With GLLB-SC, we obtain for a sheet of In3Al2GaSe4Te2 (+3% uniaxial strain along a shortest lattice vector) a m_e* of 0.26 m_e.